The (110) facet of Sc2CoGa (space group Fm-3m) (4.5 Å film) was studied in PBEsol (remark: not the ground state), where its workfunction equals 3.32 eV.
The (101) facet of Ca4Ga2N (space group I41/amd) (9.3 Å film) was studied in HISS, where its workfunction equals 2.29 eV.
The (110) facet of Mg2RhAu (space group P4/mmm) (13.7 Å film) was studied in r2SCAN, where its workfunction equals 4.35 eV.
The (010) facet of GaAlAsSb (space group Cm) (10.6 Å film) was studied in LDA, where its workfunction equals 4.63 eV.